{"compound": "Ca3RuN3", "space_group": "No. 176", "method": "r²SCAN", "average net Bader charge per Ca atom [e]": 1.43, "average net Bader charge per Ru atom [e]": 0.48, "average net Bader charge per N atom [e]": -1.59}
{"compound": "Hf3FeAl3Si2", "space_group": "No. 189", "method": "r²SCAN", "average net Bader charge per Hf atom [e]": 1.39, "average net Bader charge per Fe atom [e]": -3.47, "average net Bader charge per Al atom [e]": 1.45, "average net Bader charge per Si atom [e]": -2.52}
{"compound": "Fe2Ni3Ir2", "space_group": "No. 12", "method": "r²SCAN", "average net Bader charge per Fe atom [e]": 0.63, "average net Bader charge per Ni atom [e]": -0.01, "average net Bader charge per Ir atom [e]": -0.61}
{"compound": "Y6Ni2Ir", "space_group": "No. 71", "method": "r²SCAN", "average net Bader charge per Y atom [e]": 1.13, "average net Bader charge per Ni atom [e]": -1.83, "average net Bader charge per Ir atom [e]": -3.14}
{"compound": "Ta14NbIr", "space_group": "No. 65", "method": "r²SCAN", "average net Bader charge per Ta atom [e]": 0.13, "average net Bader charge per Nb atom [e]": 0.18, "average net Bader charge per Ir atom [e]": -2.05}
{"compound": "Sc10Sn4N3", "space_group": "No. 139", "method": "r²SCAN", "average net Bader charge per Sc atom [e]": 1.48, "average net Bader charge per Sn atom [e]": -2.16, "average net Bader charge per N atom [e]": -2.06}
{"compound": "ZnIn2TeS3", "space_group": "No. 1", "method": "r2SCAN+rVV10", "average net Bader charge per Zn atom [e]": 0.86, "average net Bader charge per In atom [e]": 1.19, "average net Bader charge per Te atom [e]": -0.48, "average net Bader charge per S atom [e]": -0.92}
{"compound": "RaNiF4", "space_group": "No. 36", "method": "r2SCAN+U", "average net Bader charge per Ra atom [e]": 1.78, "average net Bader charge per Ni atom [e]": 1.48, "average net Bader charge per F atom [e]": -0.81}
{"compound": "Sc4Au3Ga", "space_group": "R-3m", "method": "r²SCAN", "average net Bader charge per Sc atom [e]": 1.61, "average net Bader charge per Au atom [e]": -1.80, "average net Bader charge per Ga atom [e]": -1.03}
{"compound": "double perovskite Ba2CdWO6", "space_group": "No. 225", "method": "r²SCAN", "average net Bader charge per Ba atom [e]": 1.62, "average net Bader charge per Cd atom [e]": 1.35, "average net Bader charge per W atom [e]": 3.12, "average net Bader charge per O atom [e]": -1.28}
{"compound": "LaY2ZrN4", "space_group": "P2/m", "method": "r²SCAN", "average net Bader charge per La atom [e]": 1.69, "average net Bader charge per Y atom [e]": 1.90, "average net Bader charge per Zr atom [e]": 2.17, "average net Bader charge per N atom [e]": -1.91}
{"compound": "CaMg2Au2Zn2", "space_group": "R-3m", "method": "r²SCAN", "average net Bader charge per Ca atom [e]": 1.43, "average net Bader charge per Mg atom [e]": 1.52, "average net Bader charge per Au atom [e]": -2.10, "average net Bader charge per Zn atom [e]": -0.14}